Calculated properties

H at the Σ13 (510) symmetric tilt boundary with a [001] tilt axis in bcc molybdenum, interstitial impurity, 3.95 impurity atoms per nm²
functional: PBEsol + Landauer transport
remark: the same calculation in r2SCAN missed its lab check on pure metals' clean boundaries; may not be converged
ΔRA relative to the clean boundary: -0.057 fΩ m²
AR: 0.503 fΩ m²
mean electron reflection probability: 39.0 %
Landauer–Büttiker conductance per unit area: 0.7756 ×10¹⁵ S/m²

Al at the Σ7 (111) twist grain boundary in fcc Cu, Cu-site substitution, solute areal density 2.58 nm⁻²
functional: PBEsol + Landauer transport
remark: the same calculation in r2SCAN missed its lab check on pure metals' clean boundaries; the solute changed the boundary's structure; may not be converged
ΔRA relative to the clean boundary: 0.025 fΩ m²
AR: 0.131 fΩ m²
mean electron reflection probability: 12.8 %
Landauer–Büttiker conductance per unit area: 0.9727 ×10¹⁵ S/m²